Simulation summary

Si: the Si(001) surface with 1 As, 1 P, 1 Si and 2 H added, structure 3b510c by PBEsol → net change in energy since the start -2.00 eV